Simulation summary

Calculations on W3Ru [Pm-3n] with r2SCAN yield a calculated E_gap of 0.00 eV.